Simulation summary

Task: estimate the HSE06-D3(BJ)//r²SCAN+rVV10 result for the ligand transfer F* + AlCl(CH3)2 → CH3* + AlFCl(CH3), which hands CH3 to a top Al atom (originally bonded to 3 O and 3 F; already with 1 CH3 in place of as many F) on fluorinated α-Al2O3 (0001) surface with an F coverage of 15.3 nm⁻² (1.37 nm^2 surface supercell) (remark: r2SCAN+rVV10 missed its lab check on barriers; a lower path may exist; a surface atom is also pulled from its site; other bonds change too; the product has a lower form).
Answer: overall barrier (largest rise from any state to a later one, desorption included) 2.39 eV